Formula	System	Theory	Remark	Mean linear lattice strain if the cell were freed [%]	Linear lattice strain per dopant density [Å³]	Theoretical change in the band gap from the dopants' lattice strain alone [eV]
cubic BN (F-43m) containing 5.3×10²¹ cm⁻³ substitutional Cd on B sites (6.25% site fraction)	periodic charge-neutral doping, pristine r2SCAN lattice constants	r2SCAN	not checked against measurements	2.807	5.28	-0.110
AlP (F-43m) with Si on 6.25% of the Al sites (1.5×10²¹ cm⁻³)	periodic array of neutral dopants, at the undoped r2SCAN lattice	r2SCAN	not checked against measurements	-0.372	-2.44	-0.020
GaP (F-43m) with Sc replacing 3.12% of the Ga atoms (7.7×10²⁰ cm⁻³)	periodic charge-neutral doping, pristine r2SCAN lattice constants	r2SCAN	not checked against measurements	0.313	4.05	0.016